DFT results

| compound | symmetry | system | functional | remark | result |
|---|---|---|---|---|---|
| 4H-SiC | - | Ga(Si)–Mg(Si) complex, charge-state-specific ground-state geometry | HSE06 hybrid DFT | the spin is unsure; not checked against measurements | defect level E(0/-1) − E_v, hydrostatic strain with ΔV/V₀ = -1.5% 0.669 eV; defect level E(0/-1) − E_v, hydrostatic strain with ΔV/V₀ = +1.5% 0.663 eV; Fermi level above E_V at which the stable charge state changes between 0 and -1, with -2% biaxial strain in the (001) plane 0.491 eV; Fermi level above E_V at which the stable charge state changes between 0 and -1, with +2% biaxial strain in the (001) plane 0.619 eV; defect level E(0/-1) − E_v in the most stable orientation, uniaxially stressed along [100] to -1% strain 0.575 eV; defect level E(0/-1) − E_v in the most stable orientation, uniaxially stressed along [100] to +1% strain 0.633 eV |
| rutile GeO2 | P42/mnm, no. 136 | Hg(Ge) center, charge -1, spin 1/2, about D2h symmetry, nucleus: Ge with 6 O at 1.86 to 1.91 Å, 5.77 Å from the atom with the most spin, mean of 2 alike | HSE06 hybrid DFT | the sign means little, as η is near 1 | germanium-73 quadrupole coupling constant (QCC) -20.1 MHz; η_Q 0.93 |
| Al/Mo co-substituted HfO2 (monoclinic, P21/c) with cation fractions of 6.25% and 3.12%, respectively | - | relaxed lattice parameters and positions (zero stress), one Hf29Al2MoO64 SQS, no configurational averaging | r2SCAN+rVV10 | not checked against measurements | smallest pseudocubic lattice constant 5.071 Å; pseudocubic lattice parameter b_pc, with a_pc ≤ b_pc ≤ c_pc 5.128 Å; longest pseudocubic lattice constant 5.281 Å |
| bare Si(100) p(2x2) slab with tilted dimers | - | one impact of a neutral 25 eV Ar atom, 75° from the surface normal, b = 0.90 Å from Si (at the top) and b = 1.96 Å from Si (0.7 Å below top), T_slab = 0 K, depth below the uppermost host atom, negative above | r2SCAN molecular dynamics | one trajectory, not a mean | slab KE at t = 1.2 fs 0.00 eV; slab KE at t = 7.1 fs 0.00 eV; slab KE at t = 13 fs 0.00 eV; slab KE at t = 19 fs 0.02 eV; slab KE at t = 25 fs 0.06 eV; slab KE at t = 31 fs 0.11 eV |
| CH3CHCHC* → CH2CHCHC* + H* on Al/Ru-terminated RuAl(110) | - | - | harmonic transition-state theory on rev-vdW-DF2 | this method missed its lab check on barriers | log10 of the forward rate coefficient in s⁻¹ at 200 °C 7.6; log10 of the forward rate coefficient in s⁻¹ at 300 °C 8.3; log10 of the forward rate coefficient in s⁻¹ at 400 °C 8.9; log10 k_b (s⁻¹ per site, unit coverages) at 300 °C 6.8 |
| anatase TiO2 | I41/amd, no. 141 | vanadium substitutional on Ti, charge 0, spin 1/2, about Cs symmetry, nucleus: O with 1 V at 1.87 Å and 2 Ti at 1.97 to 1.98 Å, 1.87 Å from the atom with the most spin | HSE06 hybrid DFT | - | ¹⁷O hyperfine coupling (A_xx + A_yy + A_zz)/3 3.80 MHz; A_dip(¹⁷O) (A∥ = A_iso + 2A_dip) -3.94 MHz; ¹⁷O NQCC 0.95 MHz; η_Q 0.09; spin-up minus spin-down electron count in the atom's Voronoi cell -0.005 electrons; s contribution to the site's PAW-sphere spin magnetisation -0.001 electrons |
| hydroxylated α-Al2O3(0001) slab carrying 15.3 bridging OH groups per square nanometre | - | reaction O-AlMe(OiPr)* + O → O-AlMe(OCMe2)* + OH (hydrogen abstraction by a radical; following O-H* + AlMe2(OiPr) → O-AlMe(OiPr)* + CH4; the grafted Al is bonded to one O and one OH of the surface), lateral cell size 1.37 nm² | r2SCAN+rVV10 | - | slab HOMO energy vs. vacuum before reaction -5.76 eV; lowest unoccupied eigenvalue of the slab prior to the step (E_vac = 0) -0.89 eV |
| clean Cu(111) | - | ordered monolayer of the phosphonic acid C12H27O3P (R-PO(OH)2 → RPO3* + H2, R = dodecyl) | optB88-vdW on rev-vdW-DF2 geometries | not checked against measurements; a small difference, which magnifies errors; at one density or more, the molecules pull a cation off the surface, and may etch it | energy change per molecule added on taking the packing density from 4.55 to 5.21 per nm² (negative if energy is released) -0.8 eV |
| bare Si0.5Ge0.5(100), with buckled dimers (p(2×2)) | - | etch step F2(g) → F (on 1 Ge) + F (on 1 Si) (F2 breaking its F-F bond), 1.22 nm² cell | rev-vdW-DF2//r2SCAN+rVV10 | not checked against measurements; one random arrangement of the alloy | E(product) − E(separated reactants) -7.53 eV |
| hexacoordinate site on the (100) face of ScF3 | - | reaction Sc(NH3)* + NH3(g) → Sc(NH3)2* at a top Sc atom (originally bonded to 6 F), A = 1.62 nm² per surface cell | r2SCAN+rVV10 | not checked against measurements; a state may be metastable | reaction energy of the ligand's uptake -0.67 eV |
| first transition state (TS1) along the pathway by which H3PO4 breaks the Ga–O bond of GaF2(H2O)-OGa(OH)2(H2O) (a cluster representing Ga2O3) in water | - | 3 further explicit waters, etchant at 1 mol/L, a path on which the metal first binds the new group; at this point: Ga-O forms | B3LYP-D4/C-PCM | - | unsigned wavenumber of the imaginary mode 71 cm⁻¹; attack angle relative to the bond to the leaving group 86 deg |
| bixbyite In2O3 | Ia-3 | Rh on In's site, S6-symmetric In site, neutral | PBEsol (partly with r2SCAN force constants) + T-matrix | not checked against measurements | lowest resonance frequency in phonon scattering from the phase shifts, including broad resonances 4.5 THz |
| a-In–Ga–Zn–O with cation ratio In:Ga:Zn = 1:4:1 | - | Ga atom (bonded to 6 O; 3.47 Å from the defect) at interstitial H (charge +1; as a hydroxyl; nearest metals Ga at 2.3 Å, In at 2.8 Å, Ga at 3.0 Å, Zn at 3.1 Å and Ga at 3.2 Å) | r2SCAN meta-GGA | not checked against measurements; a learned potential made the glass; includes a lasting rearrangement of the glass; without the cell's charged background, about 0.2 eV higher per unit of positive charge; with the core hole its sign may differ | initial-state contribution to the Ga 1s binding energy shift from the average over Ga atoms in the defect-free film -0.18 eV; initial-state Ga 1s core-level binding energy shift relative to the same atom in the defect-free structure 0.03 eV |
| the reaction CH3CHNH* → CH3CNH* + H* on Pt(111) | - | - | harmonic transition-state theory on rev-vdW-DF2 | this method missed its lab check on barriers | log10 of the forward rate coefficient in s⁻¹ at 200 °C 8.3; log10 of the forward rate coefficient in s⁻¹ at 300 °C 9.3; log10 of the forward rate coefficient in s⁻¹ at 400 °C 10.0; log10 k_b (s⁻¹ per site, unit coverages) at 300 °C 3.5; base-10 logarithm of the reactive sticking coefficient at 300 °C 0.0 |
| GaSb | - | Si(Sb) center, T_d configuration in charge state -1 | r2SCAN meta-GGA | - | mean bond length d_Si–Ga from the defect Si to its 4 nearest Ga atoms (64-atom host supercell, 1×1×1 k-mesh) 2.431 Å; total spin magnetic moment 0 μB |
| a-In–Ga–Zn–O with cation ratio In:Ga:Zn = 2:1:2 | - | In atom (bonded to 5 O; to 6 O without the defect; 3.90 Å from the defect) at an O vacancy holding one H (charge -1; as H on metal; the missing O was bonded to 1 In, 1 Ga and 1 Zn; nearest metals Ga at 1.8 Å, Zn at 1.9 Å, Zn at 2.5 Å, In at 2.7 Å and Ga at 3.6 Å) | r2SCAN meta-GGA | not checked against measurements; a learned potential made the glass; it may ionize in a larger cell; metals trap two of the electrons, and in HSE06 such forms are almost never as stable as charge +1; without the cell's charged background, about 0.2 eV higher per unit of positive charge; with the core hole its sign may differ | initial-state contribution to the In 1s binding energy shift from the average over In atoms in the defect-free film 0.45 eV; initial-state In 1s core-level binding energy shift relative to the same atom in the defect-free structure 0.15 eV |
| Ge-doped InGaZnO4 (R3m, 4% of Zn sites, 4.9×10²⁰ cm⁻³) | - | crystalline, Ga and Zn in distinct layers, ordered neutral dopants, lattice constants fixed at pristine r2SCAN values, SOC neglected | r2SCAN meta-GGA | the same calculation in HSE06 missed its lab check | BM shift (undoped host, RBA, same electron density n) 1.141 eV; optical mass m_opt of the unperturbed host bands filled to the same electron concentration 0.415 m_0; rigid-band unscreened plasma energy of the pristine host at equal electron density 1.81 eV |
| an antiparallel bilayer of CdI2-type ZnCl2 in AbC AcB stacking | - | sites lettered from the bottom, anions in capitals | r2SCAN+rVV10 | not checked against measurements | valence-band maximum (VBM) aligned to the vacuum above the slab (at a fraction 0.19 of the Γ→M line) -8.145 eV; fraction of the VBM probability density in layer 1 from the bottom 48 %; fraction of the VBM probability density in layer 2 from the bottom 52 %; conduction band edge at Γ with respect to the vacuum level above the slab -2.943 eV; layer 1 character of the conduction-band minimum (bottom layer = 1) 51 %; layer 2 character of the conduction-band minimum (bottom layer = 1) 49 % |
| reaction [Ti(H3SiO4)(OH)5]²⁻ + H4SiO4 ⇌ [TiO(H3SiO4)2(OH)2]²⁻ + 2 H2O in aqueous solution | - | ligand, in any protonation state: silicate | r2SCAN-D4/SMD//B3LYP-D4 with 12 explicit outer waters | not checked against measurements, and ωB97M-V/SMD's mean absolute error on binding constants is 2.5 log units | log K at 25 °C -1.1 |
| a-In–Ga–Zn–O with cation ratio In:Ga:Zn = 2:3:1 | - | O atom (neighbours In at 2.02 Å (which has 4 O), In at 2.08 Å (6 O), In at 2.18 Å (6 O)), quenched structure 4, no defects, broadening of 1 eV, energy axis shifted so the ZnO peak matches experiment | r2SCAN with a full core hole | such values missed their lab check; a learned potential made the glass | onset energy of the oxygen K-edge NEXAFS spectrum at the 0.25 Mb level 531.01 eV; O K-edge XAS centroid (528–548 eV) 538.42 eV; O K-edge XANES peak energy (peak 1 of 4) 533.1 eV; O K-edge absorption peak energy (2nd of 4 peaks) 537.7 eV; energy position of peak 3 of 4 in the O K-edge absorption spectrum 540.3 eV; location of the 4th of 4 maxima in the O K-edge absorption cross-section 545.1 eV |
| GaN | - | Fe(Ga)–S(N) complex, Cs geometry, charge q = 0 | PBEsol at r2SCAN's lattice | - | average distance between the defect S atom and 3 neighboring Ga atoms 2.240 Å |
| zinc at the coincidence-lattice interface of iridium (111) with the titanium-terminated (111) face of TiN | - | interfacial solute density of one atom per 1.02 nm², 16:13 surface cells in coincidence at 13.9°, TiN side strained by 0.8% and 0.8% | r2SCAN meta-GGA | this method missed its lab check; an idealized interface, with no sites tried inside the TiN; the conductor would break within itself first | free-surface minus interface segregation energy per solute atom (Rice-Wang, negative = embrittling), with the solute on the Ir fracture surface -0.63 eV; W_sep(segregated) − W_sep(clean), solute on the Ir free surface -0.10 J m-2 |
| SiOₓ (amorphous, x = 1.5, cell formula Si44O66) | - | one HF molecule | PBE0-D3(BJ) on r2SCAN+rVV10 geometries | not checked against measurements; the glass is a bond-switching model | solution energy E_sol at the lowest-energy site (gas-phase reference, negative = bound, median over 5 simulation cells) -0.48 eV |
| reaction Ir(cod)(Cp)* + O* → Ir(cyclo[CCHCHCHCH])(cod)* + OH* on Ir(111) precovered with 7.4 O per nm² | - | 1.61 nm² cell, cod: 1,5-cyclooctadiene | optB88-vdW//rev-vdW-DF2 | the same calculation in rev-vdW-DF2 missed its lab check on clean surfaces' barriers; a lower path, on which other bonds change too, may exist; the clean surface's cell may differ in width; the clean surface's value is doubtful | ΔE_TS relative to the clean surface (gas-phase reference for both) 0.40 eV |